{"formula": "rutile (TiO2)", "case": "at p = 6 GPa", "xc": "PBEsol", "hole mass (harmonic mean over directions) [m_e]": 2.506, "measured": "TiO2 (anatase, I41/amd) at ambient pressure: hole mass = 0.8 m_e"}
{"formula": "ScIn3O6", "sg": "Cm", "xc": "PBE", "hole mass (harmonic mean over directions) [m_e]": 2.195}
{"formula": "Al4As3Sb", "sg": "Cm", "xc": "PBE", "hole mass (harmonic mean over directions) [m_e]": 0.259}
{"formula": "Sn5S3Se7", "sg": "No. 8", "case": "ε_biax = +2.4% in the (010) plane", "xc": "LDA", "remark": "doubtful", "hole mass (harmonic mean over directions) [m_e]": 0.359}
{"formula": "TiGeO4", "sg": "F-43m", "case": "on the lattice of SiGeO4", "xc": "PBE+U", "remark": "doubtful", "hole mass (harmonic mean over directions) [m_e]": 2.323}
{"formula": "CdZn3S2Se2", "sg": "No. 156", "xc": "GLLB-SC", "hole mass (harmonic mean over directions) [m_e]": 0.427}
{"formula": "Y2O3", "sg": "R-3c", "xc": "PBEsol", "remark": "doubtful", "hole mass (harmonic mean over directions) [m_e]": 2.132}
{"formula": "Ca2ZnN2", "sg": "No. 139", "case": "ε_biax = +0.8% in the (001) plane", "xc": "GLLB-SC", "hole mass (harmonic mean over directions) [m_e]": 0.957}
{"formula": "Hf2ZrTiO8", "sg": "C222", "xc": "rev-vdW-DF2", "remark": "doubtful", "hole mass (harmonic mean over directions) [m_e]": 2.579}
{"formula": "Sc5InN6", "sg": "No. 10", "case": "-2% axial strain in the [010] direction", "xc": "r2SCAN", "hole mass (harmonic mean over directions) [m_e]": 0.438, "energy relative to the unstrained cell [meV/atom]": 5.850, "uniaxial stress, positive in tension [GPa]": -8.192}
{"formula": "Rh2O3(II)-type In2O3", "case": "ε_biax = +1.5% in the (001) plane", "xc": "SCAN", "remark": "doubtful", "hole mass (harmonic mean over directions) [m_e]": 2.797}
{"formula": "ZrTiO4", "sg": "No. 115", "case": "at p = 8 GPa", "xc": "RPBE", "remark": "doubtful", "hole mass (harmonic mean over directions) [m_e]": 1.553}
{"formula": "ZrPtS4", "sg": "No. 10", "xc": "PBE", "hole mass (harmonic mean over directions) [m_e]": 0.561}
{"formula": "SrPbTi2O6", "sg": "No. 31", "xc": "PBE", "remark": "doubtful", "hole mass (harmonic mean over directions) [m_e]": 1.940}
{"formula": "HfZrO4", "sg": "No. 115", "xc": "PBEsol", "remark": "doubtful", "hole mass (harmonic mean over directions) [m_e]": 1.621}
{"formula": "Li2SnPbI6", "sg": "No. 123", "xc": "PBEsol", "hole mass (harmonic mean over directions) [m_e]": 0.050}